DFT results

[r²SCAN] Ti4VN in Cmc21: magnetisation = 0.15 T, spin polarisation at Fermi level = -7 %
[r²SCAN] Y10Al3Sb3 in P-62m: magnetisation = 0.023 T, spin polarisation at Fermi level = -17 %
[r²SCAN] Na3BiCr2S6 in C2/m: magnetisation = 0.29 T
[r2SCAN+U] NaIn2MoF8 in C2/m: magnetisation = 0.19 T